1. ordered WBSe₂.₅S₀.₅ (P3m1, No. 156), carriers: holes: PBEsol, with HSE06's band energies μ_p along the axis of maximum hole mobility, from full matrix elements 930 cm²/(V s), hole mobility μ_h in the ab plane 930 cm²/(V s), hole mobility parallel to the c axis of a uniaxial crystal 0 cm²/(V s), weighted hole mobility μ(m*_DOS/m_e)^(3/2) 490 cm²/(V s), τ_m (holes) 210 fs, abs(S) at n_h = 10¹⁸ cm⁻³ (same model) 410 μV/K